## PbTaSi$_{2}$C$_{2}$Ge$_{2}$ (P2)
DFT (PBE) results
remark: doubtful: the average over energy may be far from the value at the Fermi level itself, and can even change the other way
electronic density of states near the Fermi level (within about 0.4 eV): 0.333 states/eV per atom

## WMoS$_{2}$Se$_{2}$ (Cm)
r2SCAN+D3(BJ) results
average interlayer distance d: 6.378 angstrom

## Mo3S4Se2, sheet
DFT (PBE) results
remark: doubtful
electron affinity: 4.20 eV

## Al$_{3}$Ga$_{3}$As$_{4}$Sb$_{2}$(010) surface (Cm), 12.5 Å slab
DFT (r2SCAN) results
valence band maximum below the vacuum level: 4.91 eV

## PbAl2HfO6 (P-3m1), (11-20) surface, 7.0 Å film
CHGNet 0.3.0 (machine-learned potential) results
E$_{surf}$: 0.35 J m⁻²

## NbWS$_{4}$ (P$\bar{6}$m2), neutral tungsten interstitial, 24-atom simulation cell, with respect to the elemental phases
MACE-MPA-0 (machine-learned potential) results
remark: doubtful: it includes the strain energy of another functional's geometry
defect formation energy: 1.19 eV

## calcia (CaO) (I4/mmm), ε$_{biaxial}$ = +3%, strain plane (001)
hybrid DFT (HSE06) results
calculated widest band gap in the vicinity of the Fermi level: 5.159 eV
calculated occupied-unoccupied gap: 5.159 eV
measured: unstrained CaO (Fm-3m): band gap 7.0 eV

## dipotassium hexaiodorhenate (K$_{2}$ReI$_{6}$) (Fm$\bar{3}$m)
DFT (r2SCAN) results
net magnetic moment μ: 0.33 μB per atom

## lanthanum yttriate (LaYO$_{3}$) (P3m1)
DFT (PBEsol) results
heat of formation: -3.52 eV atom⁻¹

## Sc6Al3InN10 (Amm2)
DFT (r2SCAN) results
density ρ: 4.667 g/cm3
⟨d$_{NN}$⟩: 2.122 angstrom
a-axis lattice constant: 4.426 angstrom
b-axis lattice constant: 4.427 angstrom
c-axis length: 21.99 angstrom
average distance between In and its 6 nearest neighbours: 2.261 angstrom

## CrOBr (Pmmn), sheet, 2 layers
DFT-LDA results
valence band maximum below the vacuum level: 5.29 eV

## LaAu(010) surface (Cmcm), 22.7 Å slab
DFT (r2SCAN) results
calculated band gap: 0.00 eV